Simulation summary

[HSE] Ca2Mg3Al in R-3m (remark: doubtful: it includes the strain energy of another functional's geometry): formation energy = -0.15 eV per atom
[r2SCAN+D3(BJ)-ATM] CdHgZn2Te4 in No. 160: formation energy = -0.43 eV per atom